Calculated properties

GGA-PBEsol run on CoPtSi₂ (#4) finished: mean distance from the Pt site to its 13 nearest neighbours = 2.684 Å